the first transition state in the aqueous cleavage of the Si-O bond of Si(OH)3-OGe(OH)3 (a cluster model of SiGe's oxide) by F⁻ (3 further explicit waters, etchant at 1 mol/L, associative path; at this point: Si-F forms) was studied in B3LYP-D4/C-PCM, where its internuclear distance of the scissile Si–O bond to the leaving group equals 1.647 Å, its magnitude of the imaginary vibrational frequency equals 180 cm^-1, its interatomic distance r(Si-F) for the developing bond equals 2.160 Å and its ∠(incoming group···central atom–leaving group) equals 85 deg.
the second transition state for hydrolysis of the Si–O bond in the SiO2 cluster model Si(OH)F2-OSiH3 in water (3 further explicit waters, in pure water, associative path; at this point: H transfer) was studied in B3LYP-D4/C-PCM, where its internuclear distance of the scissile Si–O bond to the leaving group equals 1.659 Å and its magnitude of the imaginary vibrational frequency equals 411 cm^-1.
Within B3LYP-D4/C-PCM, the third intermediate in the aqueous cleavage of the Si-O bond of Si(OH)F2-OSiH3 (a cluster model of SiO2) by acid hydrolysis with H3O⁺ (3 further explicit waters, etchant at 1 mol/L, associative path; at this point: adduct) is found to have an internuclear distance of the scissile Si–O bond to the leaving group of 1.886 Å.
the second transition structure along the aqueous pathway for H3O⁺-assisted Si–O scission by HF in SiO2 modeled as a SiF3-OSi(OH)3 cluster (3 further explicit waters, etchant at 1 mol/L, its parts already together, associative path; at this point: Si-O forms) was studied in B3LYP-D4/C-PCM, where its internuclear distance of the scissile Si–O bond to the leaving group equals 1.667 Å, its magnitude of the imaginary vibrational frequency equals 47 cm^-1, its interatomic distance r(Si-O) for the developing bond equals 2.727 Å and its ∠(incoming group···central atom–leaving group) equals 77 deg.
the second transition state in the aqueous cleavage of the Si-O bond of Si(OSiH3)(OH)F-OSiH3 (a cluster model of SiO2) by acid hydrolysis with H3O⁺ (3 further explicit waters, etchant at 1 mol/L, associative path; at this point: 2 H transfers) was studied in B3LYP-D4/C-PCM, where its internuclear distance of the scissile Si–O bond to the leaving group equals 1.762 Å and its magnitude of the imaginary vibrational frequency equals 97 cm^-1.
the third transition state in the aqueous cleavage of the Si-O bond of SiF3-OB(OH)3⁻ (a cluster model of borosilicate glass) by HF (3 further explicit waters, etchant at 1 mol/L, associative path; at this point: Si-O forms) was studied in B3LYP-D4/C-PCM, where its internuclear distance of the scissile Si–O bond to the leaving group equals 1.725 Å, its magnitude of the imaginary vibrational frequency equals 82 cm^-1, its interatomic distance r(Si-O) for the developing bond equals 2.915 Å and its ∠(incoming group···central atom–leaving group) equals 71 deg.
Within B3LYP-D4/C-PCM, the transition state in the aqueous cleavage of the Si-O bond of Si(OSiH3)(CH3)2-OSiH3 (a cluster model of a low-k organosilicate) by water (helped by H3PO4) (3 further explicit waters, etchant at 1 mol/L, direct path with no adduct; at this point: Si-O forms, Si-O breaks and 4 H transfers) is found to have an internuclear distance of the scissile Si–O bond to the leaving group of 1.884 Å, a magnitude of the imaginary vibrational frequency of 503 cm^-1, an interatomic distance r(Si-O) for the developing bond of 2.020 Å and a ∠(incoming group···central atom–leaving group) of 171 deg.
Within ωB97X-D3(BJ), an intermediate of the gas-phase reaction Al(CH3CH(CH3)O)(CH3)2 + Si(NH2)(OSiH3)3 → Al(CH3)2(NH2) + Si(OSiH3)3(OCH(CH3)2) (singlet, with both the old and the new bonds; second reactant: a molecular model of an amino group on oxide; surface modeled: silicon oxynitride) is found to have a d(Si–O) for the bond formed by the reaction of 1.75 Å and a Mayer bond order of the new Si–O bond made by the reaction of 0.77.
the third intermediate in the aqueous cleavage of the Si-O bond of Si(OH)F2-OSi(OH)3 (a cluster model of SiO2) by water (helped by H3PO4) (3 further explicit waters, etchant at 1 mol/L, associative path; at this point: adduct) was studied in B3LYP-D4/C-PCM, where its internuclear distance of the scissile Si–O bond to the leaving group equals 1.883 Å.
the first intermediate in the aqueous cleavage of the Si-O bond of SiF-O at a corner of the cage Si4O6, whose other corners bear H (a cluster model of SiO2) by water (3 further explicit waters, in pure water, associative path; at this point: adduct) was studied in B3LYP-D4/C-PCM, where its internuclear distance of the scissile Si–O bond to the leaving group equals 1.692 Å.
Within B3LYP-D4/C-PCM, the first transition state in the aqueous cleavage of the Si-O bond of SiF3-OSi(OSiH3)3 (a cluster model of SiO2) by acid hydrolysis with H3O⁺ (3 further explicit waters, etchant at 1 mol/L, associative path; at this point: Si-O forms) is found to have an internuclear distance of the scissile Si–O bond to the leaving group of 1.603 Å, a magnitude of the imaginary vibrational frequency of 147 cm^-1, an interatomic distance r(Si-O) for the developing bond of 2.261 Å and a ∠(incoming group···central atom–leaving group) of 81 deg.
Within B3LYP-D4/C-PCM, the third intermediate in the aqueous cleavage of the Si-O bond of Si(OH)F2-OSi(OH)3 (a cluster model of SiO2) by HF2⁻ with NH4⁺ (3 further explicit waters, etchant at 1 mol/L, its parts already together, associative path; at this point: adduct) is found to have an internuclear distance of the scissile Si–O bond to the leaving group of 1.973 Å.